Computed values

- La2ZnGa (space group P4/mmm): r2SCAN nearest-neighbour bond length d(La–Ga) 3.25 Å, nearest-neighbour bond length d(La–Zn) 3.28 Å
- FeCl3 (space group P312): r2SCAN+U+rVV10 average atomic basin volume of iron from Bader analysis 9.1 Å³, average atomic basin volume of chlorine from Bader analysis 27.8 Å³
- Fr3PoF8 (space group I-42m): r2SCAN nearest-neighbour bond length d(Po–F) 2.15 Å, nearest-neighbour bond length d(Fr–F) 3.01 Å
- Ra2UAmO6 (space group C2/m): r2SCAN+U nearest-neighbour bond length d(U–O) 2.15 Å, nearest-neighbour bond length d(Am–O) 2.32 Å, nearest-neighbour bond length d(Ra–O) 2.82 Å
- InF (space group Pbcm): r2SCAN+rVV10 shear modulus G 9.6 GPa, Young's modulus E 24.9 GPa, Poisson's ratio 0.30, volumetric mass density 5.92 g/cm³, K 20.4 GPa, elastic anisotropy index Aᵁ 4.7
- Am2(CN2)Cl2 (space group C2/m): HSE06 calculated direct gap E_g^dir 2.02 eV
- Y3ScC2Se2 (space group P3m1): r2SCAN shifted to the HSE06 gap n(0) 3.35, ε_∞ 11.2, index of refraction at 589 nm 3.52, Δn(λ → ∞) 0.308, birefringence at 589 nm 0.352, optical absorption edge at 1 μm⁻¹ (direct transitions only) 1.07 eV
- CsAuCl2 (space group P63/mmc): r2SCAN+rVV10 shifted to the HSE06 gap optical absorption edge at 1 μm⁻¹ (direct transitions only) 5.50 eV, calculated onset energy in excess of the band gap E_g 0.52 eV, optical absorption edge at 10 μm⁻¹ (direct transitions only) 6.18 eV, α at 589 nm (direct transitions only) 0.00 per μm, ideal solar conversion efficiency of a 0.5 micron thick PV cell without phonon-assisted absorption 0.0 %
- Mg6PtGa2 (space group P-62m): r2SCAN free-carrier plasma frequency 5.19 eV, root mean square (RMS) electron velocity on the Fermi surface 7.43 ×10⁵ m/s, interconnect figure of merit ρλ 14.7 ×10⁻¹⁶ Ω m², lowest plasma frequency ω_p 5.10 eV, largest principal plasma frequency 5.37 eV, resistivity–mean free path product along the best axis 14.5 ×10⁻¹⁶ Ω m²
- Rb3ZrSb2Te6 (space group C2/m): r2SCAN+rVV10 local magnetic moment on Zr 0.52 μ_B, local magnetic moment on Sb 0.09 μ_B
- Li6NpO6 (space group R-3m): r2SCAN nearest-neighbour bond length d(Li–O) 1.94 Å, nearest-neighbour bond length d(Np–O) 2.07 Å
- K3Ce3InSe8 (space group R-3m): r2SCAN+rVV10 calculated bandgap 0.00 eV
- LaYCo2Sn2C (space group Cm): r2SCAN cell volume per atom 19.7 Å³ per atom
- ScMg5 (space group Cmmm): r2SCAN B_0 43 GPa
- Ba2FeReO6 (space group I4/mmm): r2SCAN+U dip position in the reflection spectrum 740 nm, reflectance R(λ_dip) 8 %
- CaLaZn3 (space group Cmcm): r2SCAN cell volume per atom 24.2 Å³ per atom
- YScZn (space group Pnma): r2SCAN free-carrier plasma frequency 1.40 eV, root mean square (RMS) electron velocity on the Fermi surface 2.91 ×10⁵ m/s, interconnect figure of merit ρλ 76.7 ×10⁻¹⁶ Ω m², lowest plasma frequency ω_p 1.24 eV, largest principal plasma frequency 1.50 eV, resistivity–mean free path product along the best axis 64.5 ×10⁻¹⁶ Ω m²
- ZrTi4N2 (space group R-3m): r2SCAN main component V_zz of the EFG tensor at Zr -13.0 ×10²¹ V/m², EFG asymmetry parameter η at the Zr site 0.00, abs(C_Q) for Zr 55.5 MHz, highest Zr NQR frequency 16.7 MHz, main component V_zz of the EFG tensor at N 0.10 ×10²¹ V/m², EFG asymmetry parameter η at the N site 0.00
- C24H18N6O2 (space group P-1): r2SCAN+rVV10 m_e* (8° from [110]) 1.9 m_e, m_e* (19° from [1−10]) 4.4 m_e
- CsReBr4 (space group Pbca): HSE06 calculated bandgap 2.51 eV
- La2Pd3AuGe4 (space group P-4m2): r2SCAN free-carrier plasma frequency 4.74 eV, root mean square (RMS) electron velocity on the Fermi surface 6.30 ×10⁵ m/s, interconnect figure of merit ρλ 14.2 ×10⁻¹⁶ Ω m², lowest plasma frequency ω_p 3.74 eV, largest principal plasma frequency 5.17 eV, resistivity–mean free path product along the best axis 12.1 ×10⁻¹⁶ Ω m²
- Pd8GeBi2 (space group C2/m): r2SCAN nearest-neighbour bond length d(Pd–Ge) 2.47 Å, nearest-neighbour bond length d(Pd–Bi) 2.70 Å
- Mn5Co6Ge (space group Immm): r2SCAN average Mn Bader charge 0.50 e, average Co Bader charge -0.41 e, average Ge Bader charge -0.07 e
- Y2NiGa12 (space group P4/nbm): r2SCAN free-carrier plasma frequency 3.97 eV, root mean square (RMS) electron velocity on the Fermi surface 7.09 ×10⁵ m/s, interconnect figure of merit ρλ 25.5 ×10⁻¹⁶ Ω m², lowest plasma frequency ω_p 2.43 eV, largest principal plasma frequency 4.55 eV, resistivity–mean free path product along the best axis 20.1 ×10⁻¹⁶ Ω m²